DFT results

Task: estimate the r2SCAN meta-GGA result for diffusion of interstitial cobalt in zinc-blende boron monoarsenide (path: the lowest for long-range travel, charge +1) (remark: not checked against measurements).
Answer: diffusion barrier at -1.5% volume change under isotropic (hydrostatic) strain 1.967 eV, diffusion barrier at +1.5% volume change under isotropic (hydrostatic) strain 1.864 eV, migration energy at -2% biaxial strain in the (001) plane for the most favorable orientation 1.992 eV, migration energy at +2% biaxial strain in the (001) plane for the most favorable orientation 1.781 eV, minimum hopping barrier among orientations at ε = -1% under uniaxial stress σ ∥ [110] 1.890 eV and minimum hopping barrier among orientations at ε = +1% under uniaxial stress σ ∥ [110] 1.843 eV

Task: estimate the GGA-PBEsol result for diffusion of interstitial nitrogen in rock-salt tantalum(IV) carbide (Fm$\bar{3}$m) (path: the lowest for long-range travel) (remark: a rival form or path lies close; not checked against measurements).
Answer: diffusion barrier at -1.5% volume change under isotropic (hydrostatic) strain 0.930 eV, diffusion barrier at +1.5% volume change under isotropic (hydrostatic) strain 1.003 eV, migration energy at -2% biaxial strain in the (001) plane 1.103 eV, activation energy for migration with uniaxial stress along [100] giving -1% strain 0.984 eV and activation energy for migration with uniaxial stress along [100] giving +1% strain 1.041 eV

Task: estimate the r2SCAN meta-GGA result for diffusion of interstitial zinc in c-boron nitride (path: the lowest for long-range travel, charge 0) (remark: not checked against measurements).
Answer: diffusion barrier at -1.5% volume change under isotropic (hydrostatic) strain 3.913 eV, diffusion barrier at +1.5% volume change under isotropic (hydrostatic) strain 4.046 eV, migration energy at +2% biaxial strain in the (001) plane for the most favorable orientation 4.320 eV, minimum hopping barrier among orientations at ε = -1% under uniaxial stress σ ∥ [110] 3.896 eV and minimum hopping barrier among orientations at ε = +1% under uniaxial stress σ ∥ [110] 3.981 eV

Q: What does r2SCAN meta-GGA give for diffusion of interstitial oxygen in zinc telluride (ZnTe) (F$\bar{4}$3m) (path: the lowest for long-range travel, charge -2) (remark: not checked against measurements)?
A: The diffusion barrier at -1.5% volume change under isotropic (hydrostatic) strain is 1.794 eV, the diffusion barrier at +1.5% volume change under isotropic (hydrostatic) strain is 1.917 eV, the migration energy at -2% biaxial strain in the (001) plane for the most favorable orientation is 1.699 eV, the migration energy at +2% biaxial strain in the (001) plane for the most favorable orientation is 1.882 eV, the minimum hopping barrier among orientations at ε = -1% under uniaxial stress σ ∥ [110] is 1.786 eV and the minimum hopping barrier among orientations at ε = +1% under uniaxial stress σ ∥ [110] is 1.807 eV.

Q: What does r2SCAN meta-GGA give for S migration by the vacancy mechanism in HfSiO4 (I41/amd) (path: the lowest for long-range travel, on O's site, paired with a vacancy of O, charge +2) (remark: not checked against measurements)?
A: The diffusion barrier at -1.5% volume change under isotropic (hydrostatic) strain is 2.532 eV, the diffusion barrier at +1.5% volume change under isotropic (hydrostatic) strain is 2.351 eV, the migration energy at -2% biaxial strain in the (001) plane is 2.411 eV, the migration energy at +2% biaxial strain in the (001) plane is 2.393 eV, the minimum hopping barrier among orientations at ε = -1% under uniaxial stress σ ∥ [100] is 2.320 eV and the minimum hopping barrier among orientations at ε = +1% under uniaxial stress σ ∥ [100] is 2.329 eV.

Q: What does r2SCAN meta-GGA give for diffusion of interstitial molybdenum in zinc-blende gallium monoarsenide (F$\bar{4}$3m) (path: the lowest for long-range travel, charge 0) (remark: a change of spin could lower the barrier; this method missed its lab check)?
A: The diffusion barrier at -1.5% volume change under isotropic (hydrostatic) strain is 1.371 eV, the diffusion barrier at +1.5% volume change under isotropic (hydrostatic) strain is 1.116 eV, the migration energy at -2% biaxial strain in the (001) plane for the most favorable orientation is 1.349 eV, the migration energy at +2% biaxial strain in the (001) plane for the most favorable orientation is 0.992 eV, the minimum hopping barrier among orientations at ε = -1% under uniaxial stress σ ∥ [110] is 1.247 eV and the minimum hopping barrier among orientations at ε = +1% under uniaxial stress σ ∥ [110] is 1.168 eV.

Task: estimate the r2SCAN meta-GGA result for diffusion of interstitial nitrogen in cubic scandium sesquioxide (Ia$\bar{3}$) (path: the lowest for long-range travel, charge +3) (remark: a rival form or path lies close; not checked against measurements).
Answer: diffusion barrier at -1.5% volume change under isotropic (hydrostatic) strain 0.531 eV, diffusion barrier at +1.5% volume change under isotropic (hydrostatic) strain 0.629 eV, migration energy at -2% biaxial strain in the (001) plane for the most favorable orientation 0.514 eV, migration energy at +2% biaxial strain in the (001) plane for the most favorable orientation 0.648 eV, minimum hopping barrier among orientations at ε = -1% under uniaxial stress σ ∥ [110] 0.547 eV and minimum hopping barrier among orientations at ε = +1% under uniaxial stress σ ∥ [110] 0.568 eV

Task: estimate the r2SCAN meta-GGA result for B migration by the interstitial mechanism in wurtzite BeO (P63mc) (path: the lowest for long-range travel, charge +3) (remark: depends on the cell's size; not checked against measurements).
Answer: diffusion barrier at -1.5% volume change under isotropic (hydrostatic) strain 1.967 eV, diffusion barrier at +1.5% volume change under isotropic (hydrostatic) strain 1.659 eV, migration energy at -2% biaxial strain in the (001) plane 2.119 eV, migration energy at +2% biaxial strain in the (001) plane 1.480 eV, minimum hopping barrier among orientations at ε = -1% under uniaxial stress σ ∥ [100] 1.873 eV and minimum hopping barrier among orientations at ε = +1% under uniaxial stress σ ∥ [100] 1.729 eV

Q: What does r2SCAN meta-GGA give for diffusion of interstitial arsenic in cubic zinc monosulfide (path: the lowest for long-range travel, charge -1) (remark: a rival form or path lies close; not checked against measurements)?
A: The diffusion barrier at -1.5% volume change under isotropic (hydrostatic) strain is 0.551 eV, the diffusion barrier at +1.5% volume change under isotropic (hydrostatic) strain is 0.600 eV, the migration energy at -2% biaxial strain in the (001) plane for the most favorable orientation is 0.479 eV, the migration energy at +2% biaxial strain in the (001) plane for the most favorable orientation is 0.480 eV, the minimum hopping barrier among orientations at ε = -1% under uniaxial stress σ ∥ [110] is 0.527 eV and the minimum hopping barrier among orientations at ε = +1% under uniaxial stress σ ∥ [110] is 0.552 eV.

Task: estimate the RPBE result for vacancy-mediated chromium diffusion on the nickel sublattice in fcc nickel (path: the lowest for long-range travel) (remark: a rival form or path lies close; this method missed its lab check).
Answer: diffusion barrier at -1.5% volume change under isotropic (hydrostatic) strain 1.040 eV, diffusion barrier at +1.5% volume change under isotropic (hydrostatic) strain 0.977 eV, migration energy at -2% biaxial strain in the (111) plane for the most favorable orientation 1.048 eV, migration energy at +2% biaxial strain in the (111) plane for the most favorable orientation 0.947 eV, minimum hopping barrier among orientations at ε = -1% under uniaxial stress σ ∥ [100] 0.976 eV and minimum hopping barrier among orientations at ε = +1% under uniaxial stress σ ∥ [100] 0.938 eV